Computed values

Within r2SCAN+D3(BJ), Te2 Ti3 [No. 139] (remark: without LO-TO splitting) is found to have a highest Γ-point phonon frequency of 299 cm^-1.